Relaxed structures from a DFT study of SiH3SiH2SiH2 adsorbed on Si-terminated PtSi(011) (axes b < a < c) precovered with 3.8 CH2CHCH2 per nm²

They can include metastable forms and reference structures, such as a clean host or a free molecule. Learned potentials proposed many of the starting structures, and made any amorphous part.

A slab (C18H37Pt48Si51), relaxed in rev-vdW-DF2 with the first 48 atoms held:
154
Lattice="13.2958 0 0 -5.9615 11.8844 0 0 0 27.5" pbc="T T F"
Si 6.135 1.099 6
Si 12.101 1.52 6
Si 1.321 4.07 6
Si 7.286 4.491 6
Si -3.494 7.041 6
Si 2.472 7.462 6
Si 4.988 10.012 6
Si -2.342 10.433 6
Pt 3.877 0.831 6.859
Pt 8.06 2.352 6.859
Pt -0.938 3.802 6.859
Pt 3.245 5.323 6.859
Pt 7.544 6.773 6.859
Pt -1.569 8.294 6.859
Pt 2.729 9.744 6.859
Pt 6.912 11.265 6.859
Pt 10.164 0.376 7.21
Pt 1.167 1.826 7.21
Pt 5.35 3.347 7.21
Pt 9.648 4.797 7.21
Pt 0.535 6.318 7.21
Pt 4.834 7.768 7.21
Pt -4.279 9.289 7.21
Pt 0.019 10.739 7.21
Si 7.906 0.108 8.069
Si 10.422 2.658 8.069
Si 3.091 3.079 8.069
Si 5.607 5.629 8.069
Si -1.723 6.051 8.069
Si 0.793 8.601 8.069
Si 6.758 9.022 8.069
Si -4.021 11.572 8.069
Si 4.608 0.151 9.099
Si 7.124 2.701 9.099
Si -0.206 3.122 9.099
Si 2.31 5.672 9.099
Si 8.275 6.093 9.099
Si -2.505 8.643 9.099
Si 3.461 9.065 9.099
Si 5.977 11.615 9.099
Pt 0.567 0.984 9.958
Pt 4.866 2.433 9.958
Pt 9.049 3.955 9.958
Pt 0.051 5.405 9.958
Pt 4.234 6.926 9.958
Pt 8.533 8.376 9.958
Pt -0.58 9.897 9.958
Pt 3.719 11.347 9.958
Pt 11.18 1.954 10.248
Pt -2.693 6.406 10.248
Pt 6.933 0.47 10.274
Pt 2.126 3.439 10.256
Pt 6.367 4.929 10.269
Pt 1.546 7.906 10.258
Pt 5.792 9.381 10.263
Pt -3.261 10.87 10.262
Si 2.856 1.293 11.078
Si 8.934 1.645 11.074
Si -1.95 4.255 11.091
Si 4.125 4.61 11.076
Si 6.525 7.236 11.099
Si -0.712 7.598 11.089
Si 1.698 10.212 11.079
Si 7.792 10.553 11.085
Si -0.435 1.203 12.294
Si 5.507 1.607 12.302
Si 8.018 4.138 12.302
Si 0.719 4.586 12.274
Si 3.246 7.12 12.287
Si 9.155 7.566 12.306
Si -1.59 10.088 12.304
Si 4.365 10.54 12.28
Pt 10.521 0.973 13.018
Pt 1.557 2.394 13.022
Pt 10.002 5.332 12.987
Pt 0.897 6.903 13.009
Pt 5.203 8.341 13.049
Pt -3.944 9.886 13.044
Pt 5.698 3.918 13.059
Pt 2.436 9.308 13.149
Pt 0.389 11.277 13.095
Pt 3.566 0.389 13.161
Pt 7.813 1.838 13.162
Pt -1.228 3.387 13.206
Pt 3.02 4.832 13.162
Pt 7.225 6.332 13.197
Pt -1.85 7.793 13.206
Pt 6.66 10.8 13.161
Si 1.275 0.167 14.108
Si 3.802 2.686 14.13
Si 9.768 3.091 14.101
Si -0.978 5.681 14.08
Si 4.955 6.086 14.127
Si 7.458 8.656 14.125
Si 0.175 9.029 14.1
Si 2.678 11.6 14.119
C -1.634 7.675 15.526
H -2.675 7.839 15.819
C -0.701 8.84 15.79
H 5.719 0.914 15.85
H 7.289 3.314 15.942
C -1.107 6.29 15.875
H 2.497 6.976 15.856
H -1.268 9.772 15.947
C 0.947 0.495 15.974
C 4.198 2.507 16.001
C 9.499 3.333 15.98
C 4.603 6.324 15.998
C 3.137 11.404 15.969
H 4.16 11.816 16.032
H 9.706 4.41 16.123
H 3.788 9.302 16.07
H 12.121 1.026 16.195
H 4.888 3.348 16.201
H 5.051 7.306 16.243
C -0.162 1.442 16.258
H 1.909 0.871 16.354
C 4.827 1.216 16.414
H 7.498 5.531 16.431
H -0.145 6.305 16.408
C 3.165 6.294 16.398
H -5.198 11.4 16.441
H 8.434 0.197 16.529
C -0.009 2.745 16.529
H 10.291 2.779 16.513
C 8.153 3 16.539
H 5.176 5.558 16.548
H -1.836 5.704 16.455
Si 7.808 8.641 16.466
C 3.096 10.022 16.523
H 3.276 2.707 16.571
H 0.978 3.215 16.561
H -0.009 8.685 16.635
H -0.864 3.393 16.727
H -4.244 9.415 16.794
H 6.66 9.385 17.095
C 4.392 0.435 17.409
C 2.664 5.51 17.359
Si 7.979 6.516 17.442
C 2.298 9.631 17.524
H 1.605 5.533 17.623
C 7.952 2.369 17.702
H 9.419 6.209 17.727
H -1.054 11.394 17.671
H 3.298 4.825 17.929
H 2.322 8.609 17.905
H 3.514 0.695 18.007
H 1.609 10.332 18.003
H 6.947 2.156 18.069
H 8.791 2.04 18.323
H 5.316 6.797 19.149
Si 6.719 6.357 19.414
H 6.693 4.956 19.933
H 7.307 7.247 20.459

A slab (C18H37Pt48Si51), relaxed in rev-vdW-DF2 with the first 48 atoms held:
154
Lattice="13.2958 0 0 -5.9615 11.8844 0 0 0 27.5" pbc="T T F"
Si 6.135 1.099 6
Si 12.101 1.52 6
Si 1.321 4.07 6
Si 7.286 4.491 6
Si -3.494 7.041 6
Si 2.472 7.462 6
Si 4.988 10.012 6
Si -2.342 10.433 6
Pt 3.877 0.831 6.859
Pt 8.06 2.352 6.859
Pt -0.938 3.802 6.859
Pt 3.245 5.323 6.859
Pt 7.544 6.773 6.859
Pt -1.569 8.294 6.859
Pt 2.729 9.744 6.859
Pt 6.912 11.265 6.859
Pt 10.164 0.376 7.21
Pt 1.167 1.826 7.21
Pt 5.35 3.347 7.21
Pt 9.648 4.797 7.21
Pt 0.535 6.318 7.21
Pt 4.834 7.768 7.21
Pt -4.279 9.289 7.21
Pt 0.019 10.739 7.21
Si 7.906 0.108 8.069
Si 10.422 2.658 8.069
Si 3.091 3.079 8.069
Si 5.607 5.629 8.069
Si -1.723 6.051 8.069
Si 0.793 8.601 8.069
Si 6.758 9.022 8.069
Si -4.021 11.572 8.069
Si 4.608 0.151 9.099
Si 7.124 2.701 9.099
Si -0.206 3.122 9.099
Si 2.31 5.672 9.099
Si 8.275 6.093 9.099
Si -2.505 8.643 9.099
Si 3.461 9.065 9.099
Si 5.977 11.615 9.099
Pt 0.567 0.984 9.958
Pt 4.866 2.433 9.958
Pt 9.049 3.955 9.958
Pt 0.051 5.405 9.958
Pt 4.234 6.926 9.958
Pt 8.533 8.376 9.958
Pt -0.58 9.897 9.958
Pt 3.719 11.347 9.958
Pt -2.697 6.399 10.239
Pt 6.932 0.469 10.288
Pt 11.18 1.959 10.255
Pt 2.125 3.439 10.268
Pt 6.369 4.929 10.268
Pt 1.558 7.902 10.257
Pt 5.793 9.381 10.267
Pt -3.266 10.872 10.262
Si -0.7 7.59 11.035
Si 2.854 1.294 11.081
Si 8.936 1.645 11.081
Si -1.957 4.26 11.109
Si 4.129 4.608 11.076
Si 6.519 7.235 11.1
Si 1.692 10.213 11.084
Si 7.787 10.556 11.085
Si -0.442 1.21 12.309
Si 5.516 1.604 12.306
Si 8.038 4.154 12.31
Si 0.709 4.569 12.276
Si 3.251 7.12 12.29
Si 9.133 7.567 12.296
Si -1.598 10.104 12.293
Si 4.365 10.545 12.284
Pt 10.518 0.971 13.045
Pt 10.018 5.36 13.015
Pt 0.9 6.888 12.994
Pt -3.949 9.889 13.045
Pt 1.55 2.386 13.052
Pt 5.704 3.918 13.058
Pt -1.845 7.81 13.084
Pt 5.196 8.343 13.061
Pt 0.368 11.263 13.14
Pt 3.566 0.395 13.163
Pt 7.817 1.843 13.17
Pt -1.226 3.389 13.225
Pt 3.018 4.827 13.158
Pt 7.212 6.338 13.201
Pt 2.431 9.312 13.15
Pt 6.661 10.803 13.17
Si 1.277 0.16 14.122
Si 3.81 2.69 14.13
Si 9.778 3.105 14.112
Si -0.991 5.725 14.096
Si 4.946 6.082 14.131
Si 7.461 8.654 14.132
Si 0.151 8.969 14.08
Si 2.665 11.604 14.127
H 5.792 0.987 15.882
H 2.434 6.763 15.885
C 1.057 0.389 16.008
C 4.207 2.514 16.001
H 7.292 3.213 15.994
C 9.483 3.437 15.971
H 9.546 4.539 16.014
C -0.847 6.158 16.037
C 4.592 6.321 16.003
C -1.215 7.557 16.031
H -2.279 7.805 16.032
C -0.263 8.656 15.99
H 4.444 9.718 15.954
C 3.073 11.449 15.989
H 9.798 0.348 16.15
H 4.872 3.372 16.207
H 4.95 7.346 16.217
H 1.676 1.256 16.283
H -0.704 9.606 16.331
H 6.318 11.599 16.343
C 4.867 1.241 16.414
H 0.175 5.935 16.368
C 3.172 6.164 16.433
H -4.42 11.377 16.438
C 12.971 0.541 16.54
H 10.353 3.04 16.521
H -1.59 5.504 16.517
H 7.45 5.485 16.516
H 0.701 8.46 16.483
Si 7.922 8.594 16.454
C 3.57 10.131 16.475
H 2.173 11.763 16.544
H 3.274 2.691 16.563
C 8.196 2.983 16.572
H 5.242 5.623 16.556
H -4.052 9.26 16.714
H 6.884 9.424 17.154
C -0.751 1.59 17.252
C 4.421 0.422 17.374
C 2.771 5.367 17.431
H -0.097 2.439 17.471
Si 7.979 6.487 17.483
C 3.033 9.458 17.5
H -0.992 11.403 17.649
H 11.533 1.622 17.658
C 8.076 2.348 17.743
H 1.723 5.291 17.726
H 9.401 6.119 17.791
H 3.437 8.504 17.842
H 3.505 0.63 17.933
H 3.484 4.767 18.003
H 2.171 9.854 18.045
H 7.1 2.05 18.131
H 8.951 2.097 18.35
H 5.33 6.986 19.158
Si 6.701 6.468 19.448
H 6.581 5.088 20.01
H 7.332 7.353 20.473

A slab (C18H37Pt48Si51), relaxed in rev-vdW-DF2 with the first 48 atoms held:
154
Lattice="13.2958 0 0 -5.9615 11.8844 0 0 0 27.5" pbc="T T F"
Si 6.135 1.099 6
Si 12.101 1.52 6
Si 1.321 4.07 6
Si 7.286 4.491 6
Si -3.494 7.041 6
Si 2.472 7.462 6
Si 4.988 10.012 6
Si -2.342 10.433 6
Pt 3.877 0.831 6.859
Pt 8.06 2.352 6.859
Pt -0.938 3.802 6.859
Pt 3.245 5.323 6.859
Pt 7.544 6.773 6.859
Pt -1.569 8.294 6.859
Pt 2.729 9.744 6.859
Pt 6.912 11.265 6.859
Pt 10.164 0.376 7.21
Pt 1.167 1.826 7.21
Pt 5.35 3.347 7.21
Pt 9.648 4.797 7.21
Pt 0.535 6.318 7.21
Pt 4.834 7.768 7.21
Pt -4.279 9.289 7.21
Pt 0.019 10.739 7.21
Si 7.906 0.108 8.069
Si 10.422 2.658 8.069
Si 3.091 3.079 8.069
Si 5.607 5.629 8.069
Si -1.723 6.051 8.069
Si 0.793 8.601 8.069
Si 6.758 9.022 8.069
Si -4.021 11.572 8.069
Si 4.608 0.151 9.099
Si 7.124 2.701 9.099
Si -0.206 3.122 9.099
Si 2.31 5.672 9.099
Si 8.275 6.093 9.099
Si -2.505 8.643 9.099
Si 3.461 9.065 9.099
Si 5.977 11.615 9.099
Pt 0.567 0.984 9.958
Pt 4.866 2.433 9.958
Pt 9.049 3.955 9.958
Pt 0.051 5.405 9.958
Pt 4.234 6.926 9.958
Pt 8.533 8.376 9.958
Pt -0.58 9.897 9.958
Pt 3.719 11.347 9.958
Pt 1.564 7.904 10.248
Pt 6.935 0.465 10.295
Pt 11.179 1.958 10.257
Pt 2.12 3.44 10.266
Pt 6.364 4.93 10.281
Pt -2.687 6.405 10.265
Pt 5.792 9.385 10.256
Pt -3.266 10.87 10.267
Si -0.692 7.595 11.047
Si 2.85 1.298 11.078
Si 8.933 1.648 11.089
Si -1.962 4.26 11.105
Si 4.127 4.606 11.08
Si 6.519 7.238 11.093
Si 1.695 10.212 11.096
Si 7.783 10.561 11.073
Si -0.45 1.213 12.297
Si 5.508 1.609 12.315
Si 8.022 4.154 12.304
Si 0.705 4.585 12.281
Si 3.245 7.136 12.284
Si 9.134 7.562 12.297
Si -1.602 10.118 12.286
Si 4.341 10.545 12.299
Pt 10.514 0.983 13.039
Pt 9.995 5.353 13.037
Pt 0.898 6.901 12.958
Pt 5.218 8.352 13.032
Pt -3.965 9.876 13.047
Pt 1.529 2.391 13.064
Pt 5.694 3.916 13.1
Pt -1.848 7.825 13.105
Pt 3.543 0.395 13.157
Pt 7.814 1.862 13.185
Pt -1.226 3.409 13.221
Pt 3.012 4.831 13.156
Pt 7.211 6.339 13.195
Pt 2.401 9.316 13.172
Pt 6.654 10.803 13.153
Pt 0.351 11.286 13.162
Si 1.26 0.155 14.116
Si 3.795 2.691 14.136
Si 9.779 3.115 14.118
Si -1.014 5.747 14.082
Si 4.928 6.103 14.131
Si 7.451 8.649 14.131
Si 0.119 8.955 14.121
Si 2.648 11.613 14.142
H 3.548 7.382 15.572
C 4.308 6.633 15.873
C 0.968 0.336 16.003
C 9.56 3.332 16.01
C 7.676 8.547 16.035
H -3.549 9.321 16.012
H 4.306 9.639 15.953
H -2.067 10.929 16.012
C 3.133 11.5 16
H 9.96 0.297 16.076
H 12.089 0.656 16.092
C -0.702 6.016 16.055
C 0.24 7.099 16.15
C -0.112 8.489 16.072
H 1.304 6.849 16.163
H 10.217 4.17 16.295
H -1.145 8.735 16.343
H 1.868 0.815 16.421
C -0.25 1.094 16.399
Si 4.25 2.216 16.406
H 7.489 2.704 16.405
C 8.156 3.573 16.435
H -0.315 5.049 16.405
H 2.906 5.004 16.351
H -1.707 6.234 16.444
H 5.112 7.192 16.38
H 7.176 7.644 16.417
H 7.08 9.409 16.396
H -5.027 11.19 16.396
H 9.965 2.41 16.461
H 0.624 9.156 16.544
C 3.506 10.149 16.506
H 8.272 0.054 16.592
C -4.218 8.639 16.552
H 0.176 11.559 16.633
C 7.665 4.768 16.776
C 3.69 5.637 16.788
H 8.309 5.651 16.781
H 5.409 2.996 16.926
Si -1.271 11.845 16.884
H 6.616 4.898 17.047
C -0.241 2.252 17.07
H 3.06 2.606 17.235
H -1.168 2.76 17.342
H 0.696 2.72 17.383
C -3.745 7.977 17.614
C 2.947 9.543 17.56
H 3.261 8.55 17.887
H -2.72 8.117 17.962
C 4.002 5.492 18.08
H 2.162 10.031 18.145
H 8.927 7.293 18.196
H 4.776 6.103 18.553
H 3.505 4.752 18.709
Si -1.779 11.395 19.133
H -3.245 11.571 19.361
H -1.402 9.998 19.514
H 4.921 0.454 20.027

A slab (C18H37Pt48Si51), relaxed in rev-vdW-DF2 with the first 48 atoms held:
154
Lattice="13.2958 0 0 -5.9615 11.8844 0 0 0 27.5" pbc="T T F"
Si 6.135 1.099 6
Si 12.101 1.52 6
Si 1.321 4.07 6
Si 7.286 4.491 6
Si -3.494 7.041 6
Si 2.472 7.462 6
Si 4.988 10.012 6
Si -2.342 10.433 6
Pt 3.877 0.831 6.859
Pt 8.06 2.352 6.859
Pt -0.938 3.802 6.859
Pt 3.245 5.323 6.859
Pt 7.544 6.773 6.859
Pt -1.569 8.294 6.859
Pt 2.729 9.744 6.859
Pt 6.912 11.265 6.859
Pt 10.164 0.376 7.21
Pt 1.167 1.826 7.21
Pt 5.35 3.347 7.21
Pt 9.648 4.797 7.21
Pt 0.535 6.318 7.21
Pt 4.834 7.768 7.21
Pt -4.279 9.289 7.21
Pt 0.019 10.739 7.21
Si 7.906 0.108 8.069
Si 10.422 2.658 8.069
Si 3.091 3.079 8.069
Si 5.607 5.629 8.069
Si -1.723 6.051 8.069
Si 0.793 8.601 8.069
Si 6.758 9.022 8.069
Si -4.021 11.572 8.069
Si 4.608 0.151 9.099
Si 7.124 2.701 9.099
Si -0.206 3.122 9.099
Si 2.31 5.672 9.099
Si 8.275 6.093 9.099
Si -2.505 8.643 9.099
Si 3.461 9.065 9.099
Si 5.977 11.615 9.099
Pt 0.567 0.984 9.958
Pt 4.866 2.433 9.958
Pt 9.049 3.955 9.958
Pt 0.051 5.405 9.958
Pt 4.234 6.926 9.958
Pt 8.533 8.376 9.958
Pt -0.58 9.897 9.958
Pt 3.719 11.347 9.958
Pt 11.179 1.953 10.242
Pt 6.933 0.471 10.275
Pt 2.125 3.437 10.253
Pt 6.367 4.929 10.278
Pt -2.695 6.406 10.255
Pt 1.547 7.905 10.253
Pt 5.795 9.384 10.258
Pt -3.261 10.868 10.268
Si 2.858 1.289 11.085
Si 8.932 1.646 11.075
Si -1.955 4.255 11.088
Si 4.127 4.606 11.078
Si 6.526 7.238 11.092
Si -0.713 7.6 11.083
Si 1.696 10.214 11.077
Si 7.794 10.553 11.086
Si -0.439 1.193 12.295
Si 5.5 1.609 12.308
Si 8.008 4.141 12.3
Si 0.715 4.578 12.263
Si 3.252 7.121 12.284
Si 9.154 7.562 12.31
Si -1.591 10.087 12.312
Si 4.367 10.546 12.285
Pt 10.515 0.98 13.006
Pt 1.548 2.389 13.011
Pt 9.993 5.332 13.005
Pt 0.902 6.897 12.989
Pt 5.208 8.345 13.028
Pt 5.691 3.918 13.082
Pt 2.439 9.31 13.142
Pt -3.944 9.87 13.066
Pt 0.387 11.278 13.101
Pt 3.564 0.381 13.176
Pt 7.807 1.848 13.165
Pt -1.236 3.382 13.198
Pt 3.012 4.838 13.156
Pt 7.217 6.334 13.192
Pt -1.841 7.786 13.203
Pt 6.664 10.792 13.164
Si 1.275 0.163 14.113
Si 3.783 2.691 14.123
Si 9.757 3.109 14.102
Si -0.971 5.671 14.065
Si 4.953 6.089 14.137
Si 7.446 8.645 14.135
Si 0.189 9.016 14.086
Si 2.672 11.611 14.117
C -1.572 7.642 15.536
H 2.414 6.831 15.75
H -2.613 7.833 15.803
C -0.607 8.771 15.8
C -1.1 6.242 15.87
C 0.977 0.499 15.984
C 9.566 3.136 16.005
C 4.572 6.415 15.989
C 7.546 8.6 16.049
H 3.67 9.266 15.976
H -1.15 9.698 16.033
C 3.173 11.406 15.962
H 4.224 11.748 15.973
H 7.407 2.663 16.095
H 4.926 7.447 16.15
H 1.923 0.947 16.327
C -0.173 1.387 16.299
H 10.017 2.165 16.289
H 6.486 8.71 16.349
H 0.17 11.807 16.299
H 12.142 0.901 16.356
Si 4.223 2.5 16.428
H 0.861 3.246 16.394
H 10.223 3.92 16.414
H -1.877 5.67 16.399
H -0.158 6.206 16.436
C 3.135 6.306 16.39
H 7.779 6.428 16.428
H 8.06 9.52 16.366
C -0.09 2.714 16.469
C 3.085 10.024 16.512
H -5.088 11.407 16.481
H 8.541 0.233 16.562
C 8.195 3.248 16.587
H 5.21 5.754 16.599
H 0.129 8.57 16.597
H -0.972 3.308 16.706
C 8.157 7.416 16.718
H 5.181 3.576 16.818
H -2.069 11.345 17.099
Si 5.03 0.436 17.171
H 2.972 2.732 17.22
C 2.693 5.643 17.464
C 9.126 7.505 17.636
C 2.373 9.662 17.585
C 7.894 3.993 17.654
H 1.632 5.607 17.718
H 2.372 8.631 17.942
H -3.768 8.473 17.951
H 6.883 4.031 18.062
H 3.375 5.115 18.134
H 9.552 6.621 18.111
H 1.783 10.389 18.149
H 8.654 4.583 18.17
Si 5.739 0.588 19.406
H 7.032 1.332 19.484
H -0.03 11.119 20.011
H 4.716 1.321 20.211

A slab (C18H37Pt48Si51), relaxed in rev-vdW-DF2 with the first 48 atoms held:
154
Lattice="13.2958 0 0 -5.9615 11.8844 0 0 0 27.5" pbc="T T F"
Si 6.135 1.099 6
Si 12.101 1.52 6
Si 1.321 4.07 6
Si 7.286 4.491 6
Si -3.494 7.041 6
Si 2.472 7.462 6
Si 4.988 10.012 6
Si -2.342 10.433 6
Pt 3.877 0.831 6.859
Pt 8.06 2.352 6.859
Pt -0.938 3.802 6.859
Pt 3.245 5.323 6.859
Pt 7.544 6.773 6.859
Pt -1.569 8.294 6.859
Pt 2.729 9.744 6.859
Pt 6.912 11.265 6.859
Pt 10.164 0.376 7.21
Pt 1.167 1.826 7.21
Pt 5.35 3.347 7.21
Pt 9.648 4.797 7.21
Pt 0.535 6.318 7.21
Pt 4.834 7.768 7.21
Pt -4.279 9.289 7.21
Pt 0.019 10.739 7.21
Si 7.906 0.108 8.069
Si 10.422 2.658 8.069
Si 3.091 3.079 8.069
Si 5.607 5.629 8.069
Si -1.723 6.051 8.069
Si 0.793 8.601 8.069
Si 6.758 9.022 8.069
Si -4.021 11.572 8.069
Si 4.608 0.151 9.099
Si 7.124 2.701 9.099
Si -0.206 3.122 9.099
Si 2.31 5.672 9.099
Si 8.275 6.093 9.099
Si -2.505 8.643 9.099
Si 3.461 9.065 9.099
Si 5.977 11.615 9.099
Pt 0.567 0.984 9.958
Pt 4.866 2.433 9.958
Pt 9.049 3.955 9.958
Pt 0.051 5.405 9.958
Pt 4.234 6.926 9.958
Pt 8.533 8.376 9.958
Pt -0.58 9.897 9.958
Pt 3.719 11.347 9.958
Pt -3.255 10.879 10.248
Pt 6.932 0.47 10.272
Pt 11.183 1.961 10.263
Pt 2.116 3.442 10.278
Pt 6.362 4.932 10.262
Pt -2.675 6.391 10.269
Pt 1.55 7.905 10.269
Pt 5.79 9.372 10.256
Si 7.776 10.574 11.045
Si 2.836 1.304 11.082
Si 8.927 1.658 11.072
Si 4.121 4.613 11.079
Si 6.52 7.233 11.113
Si -0.702 7.589 11.084
Si 1.699 10.215 11.081
Si -1.911 4.232 11.179
Si -0.478 1.226 12.301
Si 5.509 1.629 12.291
Si 8.007 4.177 12.285
Si 0.696 4.567 12.307
Si 3.229 7.126 12.292
Si 9.165 7.515 12.266
Si -1.556 10.095 12.28
Si 4.336 10.554 12.28
Pt -3.929 9.847 12.923
Pt 10.489 1.014 13.007
Pt 10.025 5.324 12.981
Pt 0.888 6.893 13.041
Pt 5.191 8.347 13.047
Pt 3.577 0.392 13.139
Pt 1.511 2.344 13.098
Pt 5.684 3.943 13.055
Pt 6.627 10.805 13.104
Pt 0.397 11.307 13.09
Pt 7.796 1.882 13.159
Pt 2.998 4.826 13.165
Pt 7.229 6.354 13.224
Pt -1.847 7.809 13.19
Pt 2.424 9.319 13.161
Pt -1.197 3.424 13.538
Si 3.803 2.694 14.127
Si 9.715 3.165 14.126
Si 4.937 6.108 14.127
Si 7.471 8.701 14.078
Si 0.173 9.051 14.086
Si 2.674 11.641 14.111
Si -4.642 11.883 14.076
Si -0.977 5.75 14.183
C -1.715 7.832 15.496
Si -0.526 2.734 15.761
H 7.157 4.037 15.819
H -2.757 8.046 15.755
C -0.738 8.959 15.765
H 5.575 0.819 15.948
C -1.249 6.449 15.922
H -1.257 9.925 15.879
H 3.616 10.305 15.918
C 3.203 11.331 15.934
H 12.263 1.337 16.023
C 4.165 2.512 16.002
H 0.964 2.589 15.951
C 9.219 3.286 15.975
H 2.391 6.297 16.021
C 4.595 6.276 16.008
C 7.69 9.032 16.048
C -4.71 11.402 16.024
C 7.511 10.456 16.145
H 9.99 0.137 16.179
H 4.93 3.285 16.201
H 6.489 10.846 16.202
H -3.709 11.011 16.25
H 8.902 2.266 16.251
C 8.128 4.254 16.279
H 4.705 5.251 16.404
H -2.066 5.882 16.397
C 3.27 6.837 16.395
H 5.414 6.88 16.433
H 8.672 8.653 16.358
H 1.068 0.477 16.527
C 4.681 1.19 16.463
H 3.248 2.799 16.547
H 6.868 8.447 16.482
H 10.124 3.532 16.552
H -0.375 6.459 16.591
H -0.092 8.786 16.643
H 1.198 10.83 16.704
C 2.082 11.446 16.91
C 8.259 5.343 17.046
C 3.098 7.934 17.14
H 7.413 6.003 17.239
H 2.104 8.302 17.4
C 4.155 0.477 17.466
H 9.207 5.601 17.525
H 3.947 8.502 17.531
H -1.365 11.415 17.785
Si -0.77 3.694 17.915
C 8.034 0.361 17.982
H 3.278 0.823 18.018
H 8.895 0.986 18.236
H 0.351 4.658 18.168
H -2.04 4.38 18.32
H 7.169 0.417 18.643
H 0.752 1.093 18.963
H 11.646 0.874 19.069
Si -0.512 1.819 19.304
H -0.472 2.154 20.76
